Simulation summary

DFT (PBEsol) run on AuCu₂Zn (space group F222) finished: DOS within ~0.4 eV of EF = 0.296 states/eV per atom, Voigt–Reuss–Hill shear modulus = 40.60 GPa, E_Hill = 112.1 GPa, Poisson's ratio (Voigt–Reuss–Hill average) = 0.381, polycrystalline longitudinal sound velocity = 4.164 km/s, transverse elastic wave velocity in the polycrystal = 1.828 km/s
DFT-LDA run on La₂PtSe (space group R-3m), Cl_Se center, site fraction 1/7 finished: DOS within ~0.4 eV of EF = 0.735 states/eV per atom
r2SCAN meta-GGA run on α-niobium subcarbide (space group Pnma), Ge_C center, site fraction 1/8 finished: DOS within ~0.4 eV of EF = 0.446 states/eV per atom
MS1 run on Al₈Fe₄Np (space group I4/mmm), Si_Al center (14-fold site), x_Si = 12.5% (remark: doubtful) finished: DOS within ~0.4 eV of EF = 0.799 states/eV per atom, spin polarization near EF = -61.79 %, cell spin magnetic moment = 2.059 Bohr magnetons, largest single-site spin moment (m_max) = 3.683 Bohr magnetons
HSE06 hybrid DFT run on AgF₄Mg (space group P2₁/c) finished: DOS within ~0.4 eV of EF = 0.211 states/eV per atom
r2SCAN meta-GGA run on Ag3Rh3Co6Al4 (space group Cm) finished: DOS within ~0.4 eV of EF = 0.539 states/eV per atom, spin polarization near EF = -44.44 %, largest single-site spin moment (m_max) = 2.047 Bohr magnetons
r2SCAN meta-GGA run on Ta3Nb8 (space group C2/m), Hf substituting for Ta (site 1 of 2), 16.7% Hf finished: DOS within ~0.4 eV of EF = 1.360 states/eV per atom
optB88-vdW run on Mo₁₂NbTa (space group R-3) finished: DOS within ~0.4 eV of EF = 0.589 states/eV per atom
DFT (PBEsol) run on CoRu₅ (space group R32), neutral V_Co center, 24-site supercell finished: DOS within ~0.4 eV of EF = 1.016 states/eV per atom
DFT-LDA run on Sc2Ti2BiSb (space group I4mm), Pb substituting for Sb, 1 in 5 finished: DOS within ~0.4 eV of EF = 1.196 states/eV per atom
r2SCAN-L run on Al₂₁Pt₈ (space group I4₁/a), Ni_Pt center (10-fold site), site fraction 1/16 finished: DOS within ~0.4 eV of EF = 0.212 states/eV per atom
MS-PBEl run on Hf₃ScZr₂ (space group P-62m), neutral V_Zr center, 48-site supercell finished: DOS within ~0.4 eV of EF = 0.926 states/eV per atom